Calculated properties

We ran ωB97M-V//ωB97X-D3(BJ) on gaseous TiClBr3 (name: tribromochlorotitanium) (remark: not checked against measurements) and found that its adiabatic ionization energy is 10.38 eV. We ran PBEsol ΔSCF on r2SCAN+rVV10 geometries on a C atom (in C10H9Co2O4; bonded to O and Co, and to 2 Ru and Al of the surface) of reacted dicobalt hexacarbonyl tert-butylacetylene (split into C10H9Co2O4 (on Al and Ru), 2 × CO (on Ru) and H (on Ru)) on clean RuAl(110) surface (areal coverage of 1.00 per square nanometer) (remark: not checked against measurements; other products may be lower) and found that its core-level C 1s binding-energy shift (relative to C bonded to O and Co in gaseous CCTBA, after adding the adsorbate-free surface's work function) is -2.99 eV. We ran HISS on defect complex V_O + 2 H near the heterointerface of an amorphous SiO₂ film on amorphous InGaZnO₄ (a-SiO₂ side of interface 1, d = 1.6 Å) (remark: one site in one model; a metastable level in HSE06; includes a wider rearrangement of the stack; the same calculation in HSE06 missed its lab check) and found that its transition level above valence band of amorphous InGaZnO4 (+1/0) is 0.34 eV. When AlFI₂(ads) → AlFI(ads) + I(ads) on Al-terminated γ-TiAl(110) is calculated with harmonic transition-state theory on r2SCAN+rVV10//rev-vdW-DF2 (remark: the same calculation in rev-vdW-DF2 missed its lab check on barriers; the slab's lower magnetic state isn't used), the log10 of the forward rate constant in s⁻¹ (200 °C) is 10.2, the log10 of the forward rate constant in s⁻¹ (300 °C) is 10.6, the log10 of the forward rate constant in s⁻¹ (400 °C) is 10.9, the log10 of the backward rate constant in s⁻¹ (300 °C, per site at unit coverages) is 12.1 and the log10 of the reaction probability per collision from the gas (300 °C) is 0.0. When the He + Ga system (two neutral atoms in free space) (lowest electronic state found, classical scattering, repulsive part of the potential, Ga projectile on a stationary He target, lab-frame energy) is calculated with scalar-relativistic r2SCAN (remark: not checked against measurements), the nuclear stopping cross section (at 1842 eV) is 247 eV Å², the nuclear stopping cross section (at 5526 eV) is 346 eV Å², the nuclear stopping cross section (at 18419 eV) is 443 eV Å² and the nuclear stopping cross section (at 55258 eV) is 483 eV Å². We ran r2SCAN+rVV10 on rev-vdW-DF2 geometries on an ordered monolayer of the phosphonic acid C11H23O3P (R-PO(OH)2 → RPO3H* + H*, R = undec-10-enyl, H* on a surface anion) on pristine Cu₂O(111) (molecules packed at 3.23 per nm², 1 to a cell) (remark: not checked against measurements; a non-stoichiometric surface may be more stable; includes a rearrangement of the surface) and found that its reaction energy per molecule (from the uncoated surface and the gas, negative if favourable) is -3.10 eV. When the Ne + Ga system (two neutral atoms in free space) (for the lowest-energy unrestricted determinant found) is calculated with scalar-relativistic r2SCAN, the expectation value of S² (1 Å apart) is 0.76, the expectation value of S² (1.1 Å apart) is 0.76, the expectation value of S² (1.2 Å apart) is 0.76, the expectation value of S² (1.3 Å apart) is 0.76, the expectation value of S² (1.4 Å apart) is 0.76 and the expectation value of S² (1.5 Å apart) is 0.76. When HF attack on SiH₂(OSiH₃)–OSiH₃ (molecular model of hydridosilsesquioxane) in water with cleavage of the Si–O bond (extra explicit waters: 3, etchant: 1 M, mechanism: associative) is calculated with ωB97M-V/SMD//B3LYP-D4 (remark: this method missed its lab check), the Gibbs energy barrier at 25 °C (largest rise from the reactants or any minimum reached first) is 50.9 kJ/mol, the log10 of the Eyring rate per bond in s⁻¹ (25 °C, 1 mol/L of etchant) is 3.9 and the log10 of the second-order Eyring rate constant per bond in L mol⁻¹ s⁻¹ (25 °C, dilute limit) is 3.9. When an O atom (bonded to 1 In, 2 Ga and 1 Zn; 3.33 Å from the defect) at interstitial H (charge -1; as H on metal; nearest metals In at 1.8 Å, Ga at 3.0 Å, Ga at 3.0 Å, In at 3.0 Å and Zn at 3.1 Å) in amorphous InGaZnO4 of low density (4.75 g/cm³) is calculated with HSE06 on r2SCAN geometries (remark: such values missed their lab check; a learned potential made the glass; usually not the lowest form at this charge), the quadrupole coupling C_Q of ¹⁷O is -3.47 MHz. When the reaction AlCl3* + PMe3(g) → AlCl3(PMe3)* at a top Al atom (originally bonded to 3 O) on amorphous Al₂O₃ at zero adsorbate coverage (lateral cell area of 1.11 nm²) is calculated with r2SCAN+rVV10 (remark: not checked against measurements; a state may be metastable; one patch of a glass that a learned potential made), the reaction energy of the ligand's uptake is -0.97 eV. We ran transition-state theory on RPBE//r2SCAN+rVV10 on the reaction BH3(g) → BH2* + H* (dissociative adsorption; BH2 goes to the Ge atom and H to the Si atom) at the two atoms of one dimer (bare Ge and bare Si) on clean Ge(001) 2×1 (2.56 nm² slab cell) (remark: r2SCAN+rVV10 missed its lab check on barriers) and found that its log10 of the rate constant of crossing the barrier in s⁻¹ (from the adsorbed state, 300 °C) is 12.1. We ran harmonic transition-state theory on optB88-vdW//rev-vdW-DF2 on BH₃* + F* → BH₂* + HF* on Mo(110) (7.1 F/nm² precoverage) (simulation cell of 1.12 nm² in the surface plane) (remark: the same calculation in rev-vdW-DF2 missed its lab check on clean surfaces' barriers; the layer rearranges into a higher form than its reference, and a lower one may exist) and found that its log10 of the forward rate constant in s⁻¹ (200 °C, per site at unit coverages) is -1.3, its log10 of the forward rate constant in s⁻¹ (300 °C, per site at unit coverages) is 1.4 and its log10 of the forward rate constant in s⁻¹ (400 °C, per site at unit coverages) is 3.3. We ran ωB97M-V//r2SCAN+rVV10 on the reaction Hf* + 4 F* + CH3OH(g) → Hf vacancy + HfF3(OCH3)(g) + HF(g) at a top Hf atom (originally bonded to 5 F and 1 O) on amorphous HfO2 with 6.7 F per nm² (1.19 nm² cell) (remark: r2SCAN+rVV10 missed its lab check on which materials etch; one patch of a glass that a learned potential made; the surface is metastable, as it has a lower form) and found that its overall reaction energy per atom removed is 4.82 eV. When the aqueous cleavage of the Si-O bond of C8H24O4Si4 (SMILES C[Si]1(C)O[Si](C)(C)O[Si:1](C)(C)[O:2][Si](C)(C)O1, between its mapped atoms) by acid hydrolysis with H3O⁺ (extra explicit waters: 3, etchant: 1 M, mechanism: associative) is calculated with r2SCAN-D4/SMD//B3LYP-D4 (remark: this method missed its lab check; a structure keeps a stray imaginary mode; probably too high, as the hydronium must stay beside the bond), the Gibbs energy of the first transition state relative to the separated reactants (Si-O forms and H transfer, 25 °C) is 97.3 kJ/mol. When Al on C's site in C [Fd-3m] (charge -1) is calculated with PBEsol (partly with r2SCAN force constants) + T-matrix (remark: not checked against measurements), the resonant phonon-scattering frequency is 11 THz. When the F + La system (two neutral atoms in free space) (state: lowest found, energy reference: free atoms) is calculated with scalar-relativistic PBE0 (remark: not checked against measurements; the basis may hold a barely bound electron too tightly), the interaction energy (0.35 Å apart) is 2540.9 eV.